Calculated properties

When Li2ZnGeO4 (space group Pc) is calculated with DFT (r2SCAN), the 2p-projected electron count per O site in the occupied bands is 5.2 and the VBM-referenced center of mass of the occupied O 2p partial DOS is -1.97 eV.
When Br2 C18 F10 N2 S2 (space group P21/c, no. 14) is calculated with r2SCAN+rVV10, the 4p-projected electron count per Br site in the occupied bands is 4.9, the VBM-referenced center of mass of the occupied Br 4p partial DOS is -3.21 eV, the 2p-projected electron count per F site in the occupied bands is 5.2 and the VBM-referenced center of mass of the occupied F 2p partial DOS is -6.76 eV.
When Li1 O2 Sm1 (space group P21/c, no. 14) is calculated with DFT (r2SCAN), the 5d-projected electron count per Sm site in the occupied bands is 1.3, the VBM-referenced center of mass of the occupied Sm 5d partial DOS is -2.33 eV, the 2p-projected electron count per O site in the occupied bands is 5.0 and the VBM-referenced center of mass of the occupied O 2p partial DOS is -1.68 eV.
We ran DFT (r2SCAN) on Al8 Ce1 Pd2 (space group C2/m, no. 12) and found that its 3p-projected electron count per Al site in the occupied bands is 2.1 and its EF-referenced center of mass of the occupied Al 3p partial DOS is -3.69 eV.
When Hf1 Mg1 Zn4 (space group P6/mmm, no. 191) is calculated with DFT (r2SCAN), the 5d-projected electron count per Hf site in the occupied bands is 4.2, the EF-referenced center of mass of the occupied Hf 5d partial DOS is -2.18 eV, the 3d-projected electron count per Zn site in the occupied bands is 10 and the EF-referenced center of mass of the occupied Zn 3d partial DOS is -7.55 eV.
We ran DFT (r2SCAN) on Ir1 Pd1 Sb1 (space group P21/m, no. 11) and found that its 5d-projected electron count per Ir site in the occupied bands is 8.2, its EF-referenced center of mass of the occupied Ir 5d partial DOS is -2.96 eV, its 4d-projected electron count per Pd site in the occupied bands is 9.4, its EF-referenced center of mass of the occupied Pd 4d partial DOS is -2.80 eV, its 5s-projected electron count per Sb site in the occupied bands is 1.6 and its EF-referenced center of mass of the occupied Sb 5s partial DOS is -10.30 eV.
When GdHfF7 (space group P21) is calculated with DFT (r2SCAN), the 2p-projected electron count per F site in the occupied bands is 5.5 and the VBM-referenced center of mass of the occupied F 2p partial DOS is -1.69 eV.
We ran r2SCAN+rVV10 on Ac1 As4 Ba2 Pa1 (space group P2/m, no. 10) and found that its 5f-projected electron count per Pa site in the occupied bands is 1.6, its VBM-referenced center of mass of the occupied Pa 5f partial DOS is -0.98 eV, its 4s-projected electron count per As site in the occupied bands is 1.6, its VBM-referenced center of mass of the occupied As 4s partial DOS is -9.47 eV, its 4p-projected electron count per As site in the occupied bands is 4.1 and its VBM-referenced center of mass of the occupied As 4p partial DOS is -1.53 eV.
When In1 Pt9 Sn2 (space group P4/mmm, no. 123) is calculated with DFT (r2SCAN), the 5d-projected electron count per Pt site in the occupied bands is 9.0, the EF-referenced center of mass of the occupied Pt 5d partial DOS is -3.30 eV, the 5s-projected electron count per In site in the occupied bands is 1.2, the EF-referenced center of mass of the occupied In 5s partial DOS is -6.27 eV, the 5p-projected electron count per In site in the occupied bands is 2.0 and the EF-referenced center of mass of the occupied In 5p partial DOS is -4.80 eV.
When Ag1 Hf1 In1 (space group Pmmn, no. 59) is calculated with DFT (r2SCAN), the 5p-projected electron count per In site in the occupied bands is 2.5 and the EF-referenced center of mass of the occupied In 5p partial DOS is -2.90 eV.
We ran DFT (r2SCAN) on Cr1 Mo1 Nb2 (space group P4/mmm, no. 123) and found that its 4d-projected electron count per Nb site in the occupied bands is 4.2, its EF-referenced center of mass of the occupied Nb 4d partial DOS is -2.12 eV, its 4d-projected electron count per Mo site in the occupied bands is 5.3, its EF-referenced center of mass of the occupied Mo 4d partial DOS is -2.05 eV, its 3d-projected electron count per Cr site in the occupied bands is 5.1 and its EF-referenced center of mass of the occupied Cr 3d partial DOS is -1.61 eV.
We ran DFT (r2SCAN) on Ag2 Ca1 Mg4 (space group P42/mnm, no. 136) and found that its 4d-projected electron count per Ag site in the occupied bands is 9.9 and its EF-referenced center of mass of the occupied Ag 4d partial DOS is -5.30 eV.
When Ag3 Mn1 S8 Sc3 (space group R-3m, no. 166) is calculated with DFT (r2SCAN), the 4d-projected electron count per Ag site in the occupied bands is 9.9, the VBM-referenced center of mass of the occupied Ag 4d partial DOS is -2.88 eV, the 3d-projected electron count per Mn site in the occupied bands is 5.2, the VBM-referenced center of mass of the occupied Mn 3d partial DOS is -3.61 eV, the 3d-projected electron count per Sc site in the occupied bands is 1.6 and the 3p-projected electron count per S site in the occupied bands is 4.8.
We ran DFT (r2SCAN) on Ba3 Ga3 Zn1 (space group C2/m, no. 12) and found that its 4p-projected electron count per Ga site in the occupied bands is 2.9 and its EF-referenced center of mass of the occupied Ga 4p partial DOS is -1.49 eV.
We ran r2SCAN+U on Cl4 Cs2 F2 Np1 (space group I4/mmm, no. 139) and found that its 5p-projected electron count per Cs site in the occupied bands is 6.0, its VBM-referenced center of mass of the occupied Cs 5p partial DOS is -6.72 eV, its 6d-projected electron count per Np site in the occupied bands is 1.5, its VBM-referenced center of mass of the occupied Np 6d partial DOS is -3.10 eV, its 5f-projected electron count per Np site in the occupied bands is 3.7 and its VBM-referenced center of mass of the occupied Np 5f partial DOS is -0.74 eV.
We ran DFT (r2SCAN) on Ir2 Ni1 Ru1 (space group Pmmm, no. 47) and found that its 3d-projected electron count per Ni site in the occupied bands is 8.8, its EF-referenced center of mass of the occupied Ni 3d partial DOS is -1.99 eV, its 4d-projected electron count per Ru site in the occupied bands is 7.2, its EF-referenced center of mass of the occupied Ru 4d partial DOS is -3.47 eV, its 5d-projected electron count per Ir site in the occupied bands is 7.9 and its EF-referenced center of mass of the occupied Ir 5d partial DOS is -3.77 eV.
When Ba4 Pt2 Zn1 (space group Cm, no. 8) is calculated with DFT (r2SCAN), the 5p-projected electron count per Ba site in the occupied bands is 6.0, the EF-referenced center of mass of the occupied Ba 5p partial DOS is -14.22 eV, the 5d-projected electron count per Pt site in the occupied bands is 9.5, the EF-referenced center of mass of the occupied Pt 5d partial DOS is -2.86 eV, the 3d-projected electron count per Zn site in the occupied bands is 10 and the EF-referenced center of mass of the occupied Zn 3d partial DOS is -7.48 eV.
We ran r2SCAN+rVV10 on F6 Zn1 (space group P-1, no. 2) and found that its 3d-projected electron count per Zn site in the occupied bands is 9.9, its VBM-referenced center of mass of the occupied Zn 3d partial DOS is -3.60 eV, its 2p-projected electron count per F site in the occupied bands is 5.2 and its VBM-referenced center of mass of the occupied F 2p partial DOS is -3.76 eV.
When C18H15N3O4 (space group P-1, no. 2) is calculated with r2SCAN+rVV10, the 2p-projected electron count per C site in the occupied bands is 2.7, the VBM-referenced center of mass of the occupied C 2p partial DOS is -5.12 eV, the 1s-projected electron count per H site in the occupied bands is 0.7, the VBM-referenced center of mass of the occupied H 1s partial DOS is -5.78 eV, the 2p-projected electron count per O site in the occupied bands is 4.4 and the VBM-referenced center of mass of the occupied O 2p partial DOS is -4.12 eV.
When K1 Mn1 Rb1 S3 (space group P-1, no. 2) is calculated with r2SCAN+rVV10, the 3p-projected electron count per S site in the occupied bands is 4.8 and the VBM-referenced center of mass of the occupied S 3p partial DOS is -2.36 eV.
When As1 Sb1 Se3 (space group Pnma, no. 62) is calculated with r2SCAN+rVV10, the 4p-projected electron count per Se site in the occupied bands is 4.4 and the VBM-referenced center of mass of the occupied Se 4p partial DOS is -2.77 eV.
We ran r2SCAN+rVV10 on C6H6Br2Cl2CuN4 (space group C2/c, no. 15) and found that its 3d-projected electron count per Cu site in the occupied bands is 9.4, its VBM-referenced center of mass of the occupied Cu 3d partial DOS is -2.23 eV, its 2p-projected electron count per C site in the occupied bands is 2.6, its VBM-referenced center of mass of the occupied C 2p partial DOS is -5.29 eV, its 2p-projected electron count per N site in the occupied bands is 3.7 and its VBM-referenced center of mass of the occupied N 2p partial DOS is -5.99 eV.
We ran r2SCAN+U+rVV10 on Cl6 Cr1 K1 Y1 (space group C2/c, no. 15) and found that its 3p-projected electron count per K site in the occupied bands is 6.0, its VBM-referenced center of mass of the occupied K 3p partial DOS is -13.29 eV, its 4d-projected electron count per Y site in the occupied bands is 1.6, its 3d-projected electron count per Cr site in the occupied bands is 4.6, its VBM-referenced center of mass of the occupied Cr 3d partial DOS is -1.98 eV and its 3p-projected electron count per Cl site in the occupied bands is 5.5.
When Bi4 In1 Sr1 (space group Cmcm, no. 63) is calculated with r2SCAN+rVV10, the 5s-projected electron count per In site in the occupied bands is 1.7, the EF-referenced center of mass of the occupied In 5s partial DOS is -4.64 eV, the 5p-projected electron count per In site in the occupied bands is 1.8, the 6s-projected electron count per Bi site in the occupied bands is 1.8, the EF-referenced center of mass of the occupied Bi 6s partial DOS is -10.95 eV and the 6p-projected electron count per Bi site in the occupied bands is 3.3.